DFT results

| Crystal | Space group | Case | Functional | Result | experimental value |
|---|---|---|---|---|---|
| TaNbC | P3m1, No. 156 | - | DFT (PBEsol) | density of states within about 0.2 eV of the Fermi level 0.304 states/eV per atom; shear modulus (Hill average) 125.5 GPa; Young's modulus (Hill average) 323.6 GPa; elastic constant C11 466.5 GPa; elastic constant C12 160.7 GPa; elastic constant C13 140.6 GPa | - |
| alpha-GeTe(11-20) slab | - | 4.2 Å film | HSE06@PBE | calculated band gap 0.97 eV | bulk GeTe (R3m): optical gap 0.8 eV (crystalline, approximate absorption edge, probably Burstein-shifted above the true gap) |
| Ga6N5P | Cm, No. 8 | - | DFT (PBEsol) | formation energy -0.42 eV/atom | - |
| Co3Cu | I4/mmm | (100) surface, 5.2 Å film | DFT (PBEsol) | density of states within about 0.2 eV of the Fermi level 1.390 states/eV per atom; spin polarisation near the Fermi level -75.46 %; largest spin moment on one atom 1.792 μB | - |